Calculations on In in I4/mmm with SevenNet-l3i5 (machine-learned potential) yield a C11 of 32.97 GPa, a C12 of 32.27 GPa, a C13 of 32.63 GPa, a C33 of 37.74 GPa and a C44 of -1.01 GPa. In experiments on it, the C11 is 45.1 GPa (bct, single crystal, 300 K), the C12 is 39.5 GPa (single crystal, 293 K), the C13 is 40.5 GPa (single crystal, 293 K), the C33 is 44.4 GPa (single crystal, 293 K) and the C44 is 6.51 GPa (tetragonal, single crystal, 300 K, adiabatic).
Calculations on GaAlNSb in #156 with PBEsol (remark: doubtful: the cell is unstable against strain in DFT) yield a C11 of 159.8 GPa, a C12 of 85.01 GPa, a C13 of 16.63 GPa, a C33 of 73.97 GPa and a C44 of -47.90 GPa.